[LC-ωPBE-D3(BJ)/SMD//B3LYP-D4 with no outer waters] aqueous equilibrium [GaCl4]⁻ + Cl⁻ ⇌ [GaCl5]²⁻ (remark: the same calculation in ωB97M-V/SMD missed its lab check; the method's mean absolute error on like measurements is 8.8 log units): log10 of the stability constant at 25 °C = -8.9
[ωB97M-V//PBE0-D3(BJ)] gas-phase reaction SiCl3OCH(CH2N(CH3)2)(CH3) → CH3N(CH3)CH2C(CH3)O + SiHCl3 (remark: not checked against measurements): reaction enthalpy at 298 K = 178.8 kJ mol⁻¹